Calculated properties

HSE06 hybrid DFT gives a Cl-on-As substitution in ZB GaAs (charge +1, spin 1/2, about C3v symmetry, nucleus: Cl with 3 Ga at 2.58 to 2.60 Å, part of the defect, 3.04 Å from the atom with the most spin) (remark: this charge is never the stable one; the isotropic part lacks core polarization; in a test radical the isotropic part was over 25% off the all-electron value) a principal ³⁵Cl hyperfine value (smallest in size) of 125 MHz, a principal ³⁵Cl hyperfine value (middle in size) of 125 MHz and a principal ³⁵Cl hyperfine value (largest in size) of 145 MHz.

r2SCAN meta-GGA predicts that Al (Fm-3m) (in shear on (111) along [-1-12], other stresses relaxed) (remark: past the first instability in r2SCAN) has a strain energy (at 17.5% shear strain) of 62.4 meV/atom, a strain energy (at 21% shear strain) of 86.1 meV/atom, a strain energy (at 22.6% shear strain) of 97.3 meV/atom, a strain energy (at 24.5% shear strain) of 110.4 meV/atom and a strain energy (at 28% shear strain) of 134.3 meV/atom.

DD-RSH-CAM gives a N-on-F substitution in rutile MgF₂ a distance from the N atom to its nearest neighbour, Mg (charge -1) of 1.94 Å, a displacement of the N atom from the lattice site (charge -1) of 0.07 Å, a distance from the N atom to its nearest neighbour, Mg (charge -2) of 1.92 Å and a displacement of the N atom from the lattice site (charge -2) of 0.32 Å.

r2SCAN+rVV10 gives the reaction MoOF4 → MoOF3* + F* at a full inhibitor layer of acetic acid (bound by AcOH + OH* → C2H3O2* + H2O; 3.4 per nm²), less one molecule per cell, on a-SiO₂ with an OH site density of 4.1 sites/nm² (A = 1.45 nm² per cell) (remark: not checked against measurements; one patch of a glass that a learned potential made; the slab has a lower form) a transition-state energy (relative to the separated reactants) of 0.38 eV, an activation barrier (from the adsorbed state) of 1.48 eV, a shift of the transition-state energy by the inhibitor (inhibited less uninhibited surface, each at its best site) of 0.63 eV and a reaction energy (from the separated reactants to the adsorbed products) of 0.14 eV.